First-principles data

We ran DFT (LDA) on Mg3BN3 in P4/mmm (+1% biaxial strain in the (001) plane) and found that its calculated E_g^dir is 0.409 eV.
When orthorhombic C₅H₃I₂N in #42 (at 2 GPa) is calculated with rVV10, the hole conductivity effective mass (directional harmonic mean) is 0.798 m0.
When tetragonal AgAl₃Bi₂Se₂ in #115 is calculated with sX-LDA (remark: doubtful: the gap is so narrow that the bands may be crossed or inverted), the calculated E_g^dir is 0.026 eV.
We ran DFT-r2SCAN on orthorhombic RuIrO₄ in #31 (-1.2% biaxial strain in the (001) plane) and found that its elastic strain energy is 3.194 meV atom⁻¹ and its mean biaxial stress (tension positive) is -3.927 GPa.
When orthorhombic Mo₃NbCN₃ in #38 is calculated with DFT-r2SCAN, the ΔE_f is -0.42 eV per atom.
When Bi2TeO6 in Aea2 (+0.75% biaxial strain in the (001) plane) is calculated with DFT-r2SCAN, the d_max from O to its first coordination shell is 2.418 Å and the strain perpendicular to the (001) plane is -0.381 %.
When rhombohedral Fe₄ZnGa₃ in #166 is calculated with DFT-r2SCAN, the net spin moment is 1.25 μ_B/atom.
We ran DFT (LDA) on hexagonal ZrNi₂In₃ in #191 (remark: doubtful: it includes the strain energy of another functional's geometry) and found that its ΔE_f is -0.06 eV per atom.